Calculated properties

Task: estimate the DFT (r2SCAN) result for 4H-SiC (P63mc) with Cd on 6.25% of the C sites (3.0×10²¹ cm⁻³) (periodic array of neutral dopants, site beside 4 Si (hexagonal), at the undoped r2SCAN lattice, a competing form, moved to the site beside 4 Si (quasi-cubic), site symmetry 3m) (remark: not checked against measurements).
Answer: relative energy ΔE with respect to the lowest-energy configuration of site symmetry 3m 0.18 eV, average Cd nearest-neighbor distance 2.322 Å, min. NN distance of Cd 2.246 Å, maximum nearest-neighbor (NN) distance d_max of Cd 2.348 Å and distance of Cd from the ideal lattice position 0.01 Å